{"formula": "Si located at the Σ5 (001) twist grain boundary of fcc Rh", "case": "solute on the Rh site 1.1 Å away from the interface plane, boundary area of 0.72 nm² per solute atom", "xc": "r²SCAN", "remark": "this method missed its lab check", "E_seg relative to a substitutional site in bulk Rh (negative if bound) [eV]": -0.56}